α-cristobalite SiO2(101) with a single-silanol density of 4.9 nm⁻², band of the rock of CH3 bonded to N (mixed with the antisymmetric N-C stretch of CH3 bonded to N; the 2nd highest in wavenumber of 3 such; one mode per cell) at the reacting site before the step O-Hf(C5H5)(NMe2)(OH)* + H2O → O-Hf(C5H5)(OH)2* + HNMe2 (earlier: HfCp(NMe2)3 binds at O-H and loses NMe2 as HNMe2, then H2O replaces the grafted group's NMe2 with OH, releasing HNMe2), lateral cell size 1.6 nm²
functional: r2SCAN+rVV10
remark: such values missed their lab check in r2SCAN+rVV10
vibrational frequency in the harmonic approximation: 1156 cm-1
harmonic wavenumber after deuteration (H → D): 927 cm-1

β-Si3N4(0001) with 6.0 NH2 and 6.0 NH per nm², band of the skeletal bend at Si bonded to C, N and two O (mixed with the skeletal bend at CH bonded to two C; the 3rd highest in wavenumber of 3 such; one mode per cell) at the reacting site after the step N-H* + SiPh(OMe)3 → N-SiPh(OMe)2* + MeOH, 1.5 nm² cell
functional: rev-vdW-DF2
remark: such values missed their lab check in r2SCAN+rVV10; the product may have lower forms; less sure, as it couples to atoms that were held
vibrational frequency in the harmonic approximation: 384 cm-1

hydroxylated monoclinic HfO2(001), with 7.6 bridging OH per nm², band of the O-H stretch of weakly hydrogen-bonded OH bonded to two Hf (one mode per cell) at the reacting site before the step O-H* + O-MoO2Cl* → (O)2MoO2* + HCl (earlier: MoO2Cl2 binds at O-H and loses Cl as HCl), 1.1 nm² cell
functional: rev-vdW-DF2
remark: such values missed their lab check in r2SCAN+rVV10
vibrational frequency in the harmonic approximation: 3602 cm-1

bare Ru(0001), band of the in-plane vibration of H bonded to three Ru (the lower in wavenumber of 2 such; one mode per cell) at the reacting site after the step C5H5* → C5H4* + H* (earlier: Cp is adsorbed alone), 1.0 nm² cell
functional: DFT (PBEsol)
remark: such values missed their lab check in r2SCAN+rVV10; the product may have lower forms
vibrational frequency in the harmonic approximation: 762 cm-1

otherwise H-covered Si(111), band of the symmetric Si-H stretch of SiH3 bonded to Si (2 modes per cell) at the reacting site after the step Si2H6(g) → SiH3* + SiH3* (at two neighbouring top atoms (bare Si and bare Si)), 1.2 nm² cell
functional: DFT (PBEsol)
remark: the product may have lower forms
intensity-weighted average harmonic wavenumber: 2128 cm-1

a-InGaZnO4 (6.9 OH/nm²), band of the bend of OH bonded to Ga (the lower in wavenumber of 2 such; one mode per cell) at the reacting site after the step O-ZrCl3* + H2O → O-ZrCl2(OH)* + HCl (earlier: ZrCl4 binds at O-H and loses Cl as HCl), lateral cell size 1.2 nm²
functional: rev-vdW-DF2
remark: such values missed their lab check in r2SCAN+rVV10; one small patch, and a learned potential made the glass; other bonds also changed, which the equation doesn't show; the product may have lower forms
vibrational frequency in the harmonic approximation: 817 cm-1